First-principles data

At the DFT (PBEsol) level, the HfNb₄Sb₄ (1 1 0) surface [No. 87] shows a workfunction of 4.24 eV.